Simulation summary

With r2SCAN+rVV10 shifted to the HSE06 gap, we obtain for TbNdCs2S4 [P-3m1] a long-wavelength index of refraction of 2.18, a high-frequency dielectric constant of 4.76, a n at 589 nm of 2.29, a long-wavelength refractive-index anisotropy of 0.064, a birefringence at 589 nm of 0.080 and an Abbe number of 14.
With r2SCAN shifted to the HSE06 gap, we obtain for HgMnS4C4N4 [I-4] a long-wavelength index of refraction of 1.98, a high-frequency dielectric constant of 3.92, a n at 589 nm of 2.06, a long-wavelength refractive-index anisotropy of 0.225, a birefringence at 589 nm of 0.270 and an Abbe number of 16.
Calculations on TmKSe2 [R-3m] with r2SCAN+rVV10 shifted to the HSE06 gap yield a long-wavelength index of refraction of 2.26, a high-frequency dielectric constant of 5.12, a n at 589 nm of 2.39, a long-wavelength refractive-index anisotropy of 0.114, a birefringence at 589 nm of 0.154 and an Abbe number of 13.
Calculations on KFr2I3 [P-3m1] with r2SCAN+rVV10 shifted to the HSE06 gap yield a long-wavelength index of refraction of 1.73, a high-frequency dielectric constant of 2.99, a n at 589 nm of 1.77, a long-wavelength refractive-index anisotropy of 0.010, a birefringence at 589 nm of 0.012 and an Abbe number of 27.
With r2SCAN shifted to the HSE06 gap + spin-orbit coupling, we obtain for Pa2Pb3Se8 [C2/m] a long-wavelength index of refraction of 2.96, a high-frequency dielectric constant of 8.75, a n at 589 nm of 3.51, a long-wavelength refractive-index anisotropy of 0.548, a birefringence at 589 nm of 0.916 and a photon energy hν at the 1 per micron onset of direct absorption of 1.78 eV.
With r2SCAN+rVV10 shifted to the HSE06 gap, we obtain for GdBrCl2 [C2/m] a long-wavelength index of refraction of 1.74, a high-frequency dielectric constant of 3.03, a n at 589 nm of 1.77, a long-wavelength refractive-index anisotropy of 0.046, a birefringence at 589 nm of 0.051 and an Abbe number of 41.
With r2SCAN+U+rVV10 shifted to the HSE06 gap, we obtain for Na2Mn2(C2O4)3·2H2O [P21/c] a long-wavelength index of refraction of 1.58, a high-frequency dielectric constant of 2.49, a n at 589 nm of 1.60, a long-wavelength refractive-index anisotropy of 0.131, a birefringence at 589 nm of 0.141 and an Abbe number of 43.
With r2SCAN+U shifted to the HSE06 gap, we obtain for MnCmO3 [Pnma] a long-wavelength index of refraction of 2.36, a high-frequency dielectric constant of 5.59, a n at 589 nm of 2.54, a long-wavelength refractive-index anisotropy of 0.112, a birefringence at 589 nm of 0.199 and a photon energy hν at the 1 per micron onset of direct absorption of 2.57 eV.
With r2SCAN+rVV10 shifted to the HSE06 gap, we obtain for C8H8O14P2Sn4 [P21/c] a long-wavelength index of refraction of 1.80, a high-frequency dielectric constant of 3.26, a n at 589 nm of 1.84, a long-wavelength refractive-index anisotropy of 0.030, a birefringence at 589 nm of 0.032 and an Abbe number of 28.
With r2SCAN+rVV10 shifted to the HSE06 gap, we obtain for ZrTeSe4 [C2/m] a long-wavelength index of refraction of 3.95, a high-frequency dielectric constant of 15.6, a n at 589 nm of 4.55, a long-wavelength refractive-index anisotropy of 1.100, a birefringence at 589 nm of 1.463 and a photon energy hν at the 1 per micron onset of direct absorption of 1.24 eV.
With r2SCAN+U shifted to the HSE06 gap, we obtain for CrMg30CaO32 [P4/mmm] a long-wavelength index of refraction of 1.70, a high-frequency dielectric constant of 2.89, a n at 589 nm of 1.72, a long-wavelength refractive-index anisotropy of 0.001, a birefringence at 589 nm of 0.002 and an Abbe number of 63.
With r2SCAN+rVV10 shifted to the HSE06 gap, we obtain for LaRbGeSe4 [P21] a long-wavelength index of refraction of 2.36, a high-frequency dielectric constant of 5.56, a n at 589 nm of 2.52, a long-wavelength refractive-index anisotropy of 0.109, a birefringence at 589 nm of 0.159 and a photon energy hν at the 1 per micron onset of direct absorption of 2.76 eV.
With r2SCAN+rVV10 shifted to the HSE06 gap, we obtain for C18H34MnN4O14 [P-1] a long-wavelength index of refraction of 1.60, a high-frequency dielectric constant of 2.57, a n at 589 nm of 1.62, a long-wavelength refractive-index anisotropy of 0.247, a birefringence at 589 nm of 0.269 and an Abbe number of 39.
With r2SCAN shifted to the HSE06 gap, we obtain for MnCa2LiH6 [Fm-3m] a long-wavelength index of refraction of 2.12, a high-frequency dielectric constant of 4.49, a n at 589 nm of 2.19, an Abbe number of 21, a photon energy hν at the 1 per micron onset of direct absorption of 3.84 eV and a calculated absorption onset relative to the band gap of 0.27 eV.
With r2SCAN+rVV10 shifted to the HSE06 gap, we obtain for C14H15N3 [Cc] a long-wavelength index of refraction of 1.81, a high-frequency dielectric constant of 3.29, a n at 589 nm of 1.87, a long-wavelength refractive-index anisotropy of 0.097, a birefringence at 589 nm of 0.103 and an Abbe number of 19.
With r2SCAN shifted to the HSE06 gap, we obtain for Li4Sr3Ge2N6 [C2/m] a long-wavelength index of refraction of 2.19, a high-frequency dielectric constant of 4.82, a n at 589 nm of 2.28, a long-wavelength refractive-index anisotropy of 0.074, a birefringence at 589 nm of 0.094 and an Abbe number of 19.